Calculated properties

crystal & space group & case & theory & remark & isotropic ⁶⁷Zn hyperfine coupling a [MHz] & axial ⁶⁷Zn hyperfine coupling b (A∥ = a + 2b) [MHz] \\
\hline
wurtzite ZnO & P63mc & pair made of a Ga substitutional on Zn and the Zn vacancy, charge 0, spin 1/2, about C1 symmetry, nucleus: Zn with 4 O at 1.92 to 2.01 Å, 2.01 Å from the atom with the most spin & r²SCAN on HSE06 geometries & the isotropic part lacks core polarization & -17.9 & 2.89 \\
ZnGaInO4 & P2/m & pair made of antisite Zn on the Ga sublattice and a H interstitial, Ga and Zn ordered in rows, charge +1, spin 1/2, about C1 symmetry, nucleus: Zn with 5 O at 1.93 to 2.17 Å, part of the defect, 2.06 Å from the atom with the most spin & hybrid DFT (HSE06) & the isotropic part lacks core polarization & -13.2 & -0.67 \\